bare Si(100), with buckled dimers (p(2×2)) versus methylated amorphous SiO2 (a model of SiOCH), with 2.8 Si-CH3 and 1.4 OH per nm², initial uptake of PH3 with no inhibitor, precursor at 10 Pa by transition-state theory on r²SCAN+rVV10 (no better than guessing on published processes) (remark: this method missed its lab check on sticking probabilities; first steps on ideal surfaces, not a film's selectivity; one patch of a glass that a learned potential made; the limits are for a further step that takes 1 s or no time; the slab may have a lower form; this approach missed its lab check on selectivity; uptake on bare Si may be too low) => lower limit of log10 of the uptake rate on bare Si over that on SiOCH (500 °C) 18.4, lower limit of log10 of the uptake rate on bare Si over that on SiOCH (600 °C) 14.9, upper limit of log10 of the uptake rate on bare Si over that on SiOCH (500 °C) 20.1, upper limit of log10 of the uptake rate on bare Si over that on SiOCH (600 °C) 18.1